First-principles data

* Heusler MnRh2Sn (space group Fm-3m): DFT-HSE06 (remark: without LO-TO splitting) highest phonon wavenumber at q = 0 (without LO–TO splitting) 220 1/cm
* GaTiSi (space group Cmcm), -0.8% uniaxial deformation along [010]: DFT-PBEsol (remark: without LO-TO splitting) highest phonon wavenumber at q = 0 (without LO–TO splitting) 398 1/cm
* CdRhNiIn (space group F-43m): DFT-PBEsol (remark: without LO-TO splitting) highest phonon wavenumber at q = 0 (without LO–TO splitting) 194 1/cm
* AlGa₂PTe₃ (space group Cm): PET-OMAD-S (machine-learned potential) (remark: without LO-TO splitting) highest phonon wavenumber at q = 0 (without LO–TO splitting) 378 1/cm
* CoRh (space group Amm2): MACE-MPA-0 (machine-learned potential) (remark: without LO-TO splitting) highest phonon wavenumber at q = 0 (without LO–TO splitting) 232 1/cm
* ZnCaGe (space group P6₃/mmc): HISS (remark: without LO-TO splitting) highest phonon wavenumber at q = 0 (without LO–TO splitting) 243 1/cm
* RhNi3Al4 (space group Im-3m): DFT-PBEsol (remark: without LO-TO splitting) highest phonon wavenumber at q = 0 (without LO–TO splitting) 378 1/cm
* Lu₂BaS₄ (space group Fd3̄m): r2SCAN+D3(BJ)-ATM (remark: without LO-TO splitting) highest phonon wavenumber at q = 0 (without LO–TO splitting) 337 1/cm